Computed values

orthorhombic SnGeS2 (space group Pmn2_1, orthorhombic) / rev-vdW-DF2 / hole mass (harmonic mean over directions): 0.321 m_e
hexagonal WMoS4 (space group P-6m2, hexagonal) / optB88-vdW / hole mass (harmonic mean over directions): 0.727 m_e
tetragonal HfGeO4 (space group P-4m2, tetragonal), at 16 GPa / DFT (LDA) (remark: doubtful) / hole mass (harmonic mean over directions): 1.467 m_e
SnPtS4, sheet, +3% uniaxial strain along a shortest lattice vector, other dimensions held / BLYP (remark: doubtful) / hole mass (harmonic mean over directions): 1.313 m_e
rhombohedral ZrSi2N4 (space group R3m, rhombohedral) / DFT-r2SCAN (remark: doubtful) / hole mass (harmonic mean over directions): 0.954 m_e
tetragonal Li2TaSbO6 (space group P4/m, tetragonal) / DFT-PBE (remark: doubtful) / hole mass (harmonic mean over directions): 1.614 m_e
AlB5N6 (space group P-62m) / GFN1-xTB (tight binding) (remark: doubtful) / hole mass (harmonic mean over directions): 1.474 m_e
trigonal Pb2GeSiO8 (space group P3, trigonal) / DFT (LDA) / hole mass (harmonic mean over directions): 4.229 m_e
monoclinic Na6SiWO8 (space group P2, monoclinic), biaxial ε_∥ = +1%, (100) plane / DFT-PBEsol (remark: doubtful) / hole mass (harmonic mean over directions): 2.953 m_e
corundum-type Mg4Ta2O9 (space group P-3c1) / DFT-r2SCAN (remark: doubtful) / hole mass (harmonic mean over directions): 2.757 m_e
tetragonal Li2TaNbO6 (space group P4/m, tetragonal) / mBJ (remark: doubtful) / hole mass (harmonic mean over directions): 1.957 m_e
Sc7InN8 (space group P2/m), +1.5% biaxial strain in the (001) plane / DFT-PBE / hole mass (harmonic mean over directions): 0.431 m_e / energy relative to the unstrained cell: 6.985 meV/atom / mean in-plane stress, positive in tension: 6.440 GPa